Computed values

HSE06 on r2SCAN+rVV10 geometries predicts that a substrate-free HfO2 film 8 cation layers thick, cut parallel to the (110) plane of the monoclinic P21/c crystal (peroxide-type oxygen adsorption on both sides, 1 O per side per 38 Å² cell) (remark: this method missed its lab check; the k-mesh can miss a band edge) has an IP (bulk VBM, average of both sides) of 7.30 eV. HSE06 on r2SCAN+rVV10 geometries predicts that a substrate-free ZrO2 film 5 cation layers thick, cut parallel to the (110) plane of the monoclinic P21/c crystal (before adsorption) (remark: not checked against measurements; the k-mesh can miss a band edge) has an ionisation energy I measured to the upper of the slab's two vacuum levels of 6.34 eV, a surface ionization potential on the side where the vacuum level lies lower of 6.31 eV, an electron affinity χ on the side with the higher vacuum level of 1.54 eV, an electron affinity (EA) on the lower-vacuum-level side of 1.52 eV and a computed E_gap (counting any surface states) of 4.8 eV. r2SCAN+rVV10 predicts that a free-standing (-111) film of 8 cation layers cut from monoclinic (P21/c) Hf0.5Zr0.5O2 (Hf and Zr in alternate planes, bare) (remark: the same calculation in HSE06 missed its lab check; the k-mesh can miss a band edge) has an ionization energy from the bulk VBM at the surface with the higher vacuum level of 7.24 eV and a bulk-based ionization potential (IP) of the surface with lower E_vac of 7.21 eV.